Simulation summary

| Compound | Symmetry | Functional | Density [g/cm³] | Energy above competing phases [meV/atom] | Cohesive energy [eV/atom] |
|---|---|---|---|---|---|
| MnIn7As8S32 | I-4, tetragonal | r2SCAN+rVV10 | 3.43 | 102 | 3.32 |